First-principles data

## Tl2VI5Br (I4mm, No. 107)
DFT (r2SCAN) results
ρ_calc: 5.899 g/cc
average distance from each atom to its closest neighbor: 2.893 Å
a-axis length: 8.408 Å
unit-cell edge length c: 9.351 Å
average distance from the Tl site to its 12 nearest neighbors: 3.927 Å